First-principles data

When Te_As in rhombohedral K4BeAs2 (R-3m, #166) (1 in 8) is calculated with r²SCAN, the a-axis lattice constant is 5.764 Å, the unit-cell parameter c is 26.22 Å, the average distance from the impurity site to its closest neighbour is 2.282 Å and the volumetric strain based on volume per atom is 4.611 %.
When Cr_Fe in tetragonal Y2FeIr4P3 (P-4m2, #115) (1 in 4) is calculated with r²SCAN, the a-axis lattice constant is 4.031 Å, the unit-cell parameter c is 9.876 Å, the mean dopant-site bond length (CN = 4) is 2.393 Å and the volumetric strain based on volume per atom is -0.031 %.
We ran r2SCAN+D3(BJ) on trigonal Zr3SSe5 (P3m1, #156) and found that its a-axis lattice constant is 3.767 Å and its unit-cell parameter c is 18.35 Å.
When Pb_Si in tetragonal FeSi2 (P4/mmm, #123) (1 in 16) is calculated with r²SCAN, the a-axis lattice constant is 2.715 Å, the unit-cell parameter c is 5.195 Å, the mean dopant-site bond length (CN = 5) is 2.581 Å and the volumetric strain based on volume per atom is 4.316 %.